Simulation summary

Formula, Case, Functional, Remark, Result
first transition state in the aqueous cleavage of the Si-N bond of Si(OH)3-NH2 (a cluster model of silicon nitride) by water, "2 further explicit waters, in pure water, associative path; at this point: Si-O forms and 2 H transfers", B3LYP-D4/C-PCM, -, Si–N distance to the leaving group 1.933 Å; magnitude of the imaginary wavenumber 1005 cm-1; bond-forming Si–O distance 1.962 Å; forming bond–leaving group bond angle 177 deg
third intermediate in the aqueous cleavage of the Si-N bond of Si(OSiH3)(NH2)2-NHSiH3 (a cluster model of silicon oxynitride) by water, "3 further explicit waters, in pure water, associative path; at this point: adduct", B3LYP-D4/C-PCM, -, Si–N distance to the leaving group 2.067 Å
the third transition state in the aqueous cleavage of the Si-N bond of Si(NHSiH3)2(NH2)-NHSiH3 (a cluster model of silicon nitride) by H3PO4, "3 further explicit waters, etchant at 1 mol/L, associative path; at this point: Si-N breaks", B3LYP-D4/C-PCM, -, Si–N distance to the leaving group 2.564 Å; magnitude of the imaginary wavenumber 141 cm-1
gas-phase reaction Si(CH3)2(N(CH3)2)2 + Si(NH2)(OSiH3)3 → Si(CH3)2(N(CH3)2)(NHSi(OSiH3)3) + HN(CH3)2, second reactant: a molecular model of an amino group on oxide; surface modeled: silicon oxynitride, ωB97X-D3(BJ), -, "r(Si–N) for the bond formed in the first product 1.73 Å; MBO(Si–N) for the new bond in the first product 1.07; q_Hirshfeld(Si) at the reaction site in the first product 0.45 e; new H–N bond length in the second product 1.01 Å; H-N Mayer BO (bond formed, product 2) 0.98"
first transition state in the aqueous cleavage of the Si-N bond of Si(NH2)3-NH2 (a cluster model of silicon nitride) by HF with H3O⁺, "3 further explicit waters, etchant at 1 mol/L, its parts already together, associative path; at this point: Si-O forms", B3LYP-D4/C-PCM, -, Si–N distance to the leaving group 1.810 Å; magnitude of the imaginary wavenumber 80 cm-1; bond-forming Si–O distance 2.896 Å; forming bond–leaving group bond angle 68 deg
the reactant complex of the gas-phase reaction Ru(cyclo[CHCHCHCHN])(EtCp) + Si(OH)(OSiH3)3 → Ru(EtCp)(OH) + Si(OSiH3)3(cyclo[NCHCHCHCH]), singlet; second reactant: a molecular model of a lone silanol; surface modeled: silica, ωB97X-D3(BJ), -, silicon–nitrogen distance for the bond that the reaction forms 3.63 Å; Si-N Mayer bond order (bond formed by the reaction) 0.00
gaseous Si(NMe2)3(acac), acac: acetylacetonato, PBE0-D3(BJ), -, "interatomic distance between the central silicon atom and the nitrogen atom of the ligand 1.702 Å; shortest Si-O distance, centre to ligand 1.676 Å; longest center-to-ligand Si-O distance 5.540 Å; intrinsic atomic orbital partial charge on the central silicon 1.56 e; QTAIM atomic charge q(Si) at the central atom 3.19 e"
second transition state in the aqueous cleavage of the Si-N bond of Si(OH)3-NHSiH3 (a cluster model of silicon nitride) by water (helped by ethylenediamine), "3 further explicit waters, etchant at 1 mol/L, associative path; at this point: H transfer", B3LYP-D4/C-PCM, -, Si–N distance to the leaving group 1.939 Å; magnitude of the imaginary wavenumber 1070 cm-1
the intermediate in the aqueous cleavage of the Si-N bond of SiH3-NHSiH3 (a cluster model of hydrogen-rich nitride or polysilazane) by OH⁻, "3 further explicit waters, etchant at 1 mol/L, associative path; at this point: adduct", B3LYP-D4/C-PCM, -, Si–N distance to the leaving group 1.772 Å; d(Si–O) of the new bond 1.875 Å; entering group–reaction centre–leaving group bond angle 88 deg
second intermediate in the aqueous cleavage of the Si-N bond of Si(OSiH3)2(NH2)-NHSiH3 (a cluster model of silicon oxynitride) by F⁻, "3 further explicit waters, etchant at 1 mol/L, associative path; at this point: adduct", B3LYP-D4/C-PCM, -, Si–N distance to the leaving group 1.719 Å; d(Si–F) of the new bond 1.749 Å; entering group–reaction centre–leaving group bond angle 90 deg
second reaction intermediate for Si–N bond cleavage by HF in the silicon nitride cluster model Si(OH)3-NHSiF3 in aqueous solution, "3 further explicit waters, etchant at 1 mol/L, associative path; at this point: adduct", B3LYP-D4/C-PCM, -, Si–N distance to the leaving group 2.186 Å; d(Si–F) of the new bond 1.668 Å; entering group–reaction centre–leaving group bond angle 174 deg
"first TS of the aqueous Si(CH2SiH3)(OH)2-NHSiH3 + H3PO4 reaction (Si-N bond breaking, cluster model of SiCN)", "3 further explicit waters, etchant at 1 mol/L, associative path; at this point: Si-O forms", B3LYP-D4/C-PCM, -, Si–N distance to the leaving group 1.882 Å; magnitude of the imaginary wavenumber 39 cm-1; bond-forming Si–O distance 2.550 Å; forming bond–leaving group bond angle 171 deg
sixth intermediate in the aqueous cleavage of the Si-N bond of Si(NH2)2(OH)-N(SiH3)2 (a cluster model of silicon nitride) by water (helped by H3PO4), "3 further explicit waters, etchant at 1 mol/L, associative path; at this point: adduct", B3LYP-D4/C-PCM, -, Si–N distance to the leaving group 1.802 Å
first intermediate in the aqueous cleavage of the Si-N bond of Si(OSiH3)(NH2)2-NHSiH3 (a cluster model of silicon oxynitride) by water (helped by H3PO4), "3 further explicit waters, etchant at 1 mol/L, associative path; at this point: adduct", B3LYP-D4/C-PCM, -, Si–N distance to the leaving group 1.727 Å
the third intermediate in the aqueous cleavage of the Si-N bond of Si(OH)3-NHSiF3 (a cluster model of silicon nitride) by H3PO4, "3 further explicit waters, etchant at 1 mol/L, associative path; at this point: adduct", B3LYP-D4/C-PCM, -, Si–N distance to the leaving group 2.027 Å
fifth transition state in the aqueous cleavage of the Si-N bond of Si(NH2)2F-NHSiH3 (a cluster model of silicon nitride) by HF with acetic acid, "3 further explicit waters, etchant at 1 mol/L, its parts already together, associative path; at this point: H transfer", B3LYP-D4/C-PCM, -, Si–N distance to the leaving group 1.859 Å; magnitude of the imaginary wavenumber 663 cm-1
second intermediate in the aqueous cleavage of the Si-N bond of Si(NH2)2-NH in the ring Si(NH2)2NH(SiH2NH)3 (a cluster model of silicon nitride) by HF, "3 further explicit waters, etchant at 1 mol/L, associative path; at this point: adduct", B3LYP-D4/C-PCM, -, Si–N distance to the leaving group 1.874 Å; d(Si–F) of the new bond 1.745 Å; entering group–reaction centre–leaving group bond angle 87 deg
fourth transition state in the aqueous cleavage of the Si-N bond of Si(NHSiH3)(NH2)2-NHSiH3 (a cluster model of silicon nitride) by water, "3 further explicit waters, in pure water, associative path; at this point: Si-N breaks", B3LYP-D4/C-PCM, -, Si–N distance to the leaving group 2.399 Å; magnitude of the imaginary wavenumber 128 cm-1
the first intermediate in the aqueous cleavage of the Si-N bond of SiH(NH2)2-NHSiH3 (a cluster model of hydrogen-rich nitride or polysilazane) by OH⁻, "3 further explicit waters, etchant at 1 mol/L, associative path; at this point: adduct", B3LYP-D4/C-PCM, -, Si–N distance to the leaving group 1.779 Å; d(Si–O) of the new bond 1.811 Å; entering group–reaction centre–leaving group bond angle 92 deg
fifth transition state in the aqueous cleavage of the Si-N bond of Si(NH2)2F-NHSiH3 (a cluster model of silicon nitride) by water (helped by H3PO4), "3 further explicit waters, etchant at 1 mol/L, associative path; at this point: Si-O breaks", B3LYP-D4/C-PCM, -, Si–N distance to the leaving group 1.748 Å; magnitude of the imaginary wavenumber 94 cm-1
product complex of the gas-phase reaction Si(CH3)3(N(CH3)2) + HOSiH2OSiH2OH → Si(CH3)3(OSiH2OSiH2OH) + HN(CH3)2, singlet; path: proton relay through the neighboring OH; second reactant: a molecular model of a pair of neighbouring silanols; surface modeled: silica, ωB97X-D3(BJ), -, d(Si–N) for the bond broken by the reaction 4.04 Å; Si-N Mayer bond order (bond broken by the reaction) 0.00; H-O distance (shorter bond that the reaction breaks) 3.03 Å; H-O Mayer bond order (shorter bond that the reaction breaks) 0.00; H-O distance (longer bond that the reaction breaks) 3.10 Å; H-O Mayer bond order (longer bond that the reaction breaks) 0.00
transition state of the gas-phase reaction Hf(N(CH3)2)3Cp + cyclo[CH2SiH2CH2SiH2] → Hf(CH2SiH2CH2SiH2N(CH3)2)(N(CH3)2)2Cp, singlet path; second reactant: a molecular model of a carbosilane ring of two Si; surface modeled: a low-k organosilicate, ωB97X-D3(BJ), "another of the model's groups binds in the highest saddle, which may lie too low", r(Si–N) for the bond being formed 1.90 Å; MBO of the forming Si–N bond 0.74
third transition structure along the Si–N scission pathway for the aqueous reaction of HF with silicon nitride modeled as a Si(NH2)2F-NHSiH3 cluster, "2 further explicit waters, etchant at 1 mol/L, associative path; at this point: H transfer", B3LYP-D4/C-PCM, -, Si–N distance to the leaving group 1.901 Å; magnitude of the imaginary wavenumber 326 cm-1
third intermediate in the aqueous cleavage of the Si-N bond of Si(NH2)3-NHBH2 (a cluster model of SiBN) by acid hydrolysis with H3O⁺, "3 further explicit waters, etchant at 1 mol/L, associative path; at this point: adduct", B3LYP-D4/C-PCM, -, Si–N distance to the leaving group 1.827 Å